| Crystal | Case | Theory | Remark | Mean Z* of V [e] | Mean Z* of Hf [e] | Mean Z* of Zr [e] | Mean Z* of O [e] | Mean Z* of N [e] |
|---|---|---|---|---|---|---|---|---|
| vanadium- and nitrogen-doped tetragonal Hf₀.₅Zr₀.₅O₂ (space group P42/nmc) with V on 12.5% of the cation sites and N on 6.25% of the anion sites | stress-free, one quasi-random Hf14Zr14V4O60N4 cell | r2SCAN+rVV10 | the tetragonal cell is distorted, and is tetragonal only on average | 4.78 | 5.38 | 5.47 | -2.69 | -2.47 |